We ran PBE+D3(BJ) on LaNbS4 (Cm) (at 1 GPa) and found that its longest distance from Nb to its first shell of neighbours is 2.562 Å and its change in volume is -2.841 %.